r2SCAN+rVV10 gives KLiGaI3 (#11) an E_hull of 90 meV per atom, an E_coh of 2.74 eV/atom, a volumetric mass density of 3.65 g/cm³ and a ΔH_f (incl. SOC) of -1.066 eV/atom.

r2SCAN gives Ag5F6 (#12) an E_form of -1.18 eV/atom.

r2SCAN predicts that RaSnTeO6 (#149) has an average atomic basin volume of radium from Bader analysis of 30.4 Å^3, an average atomic basin volume of tin from Bader analysis of 10.2 Å^3, an average atomic basin volume of tellurium from Bader analysis of 8.7 Å^3 and an average atomic basin volume of oxygen from Bader analysis of 16.3 Å^3.

r2SCAN gives CuSn2 (#62) a perceptual lightness L* of 92, a CIELAB a* of -1, a yellowness (b*) of 2 and a CIELAB chroma C* of 2.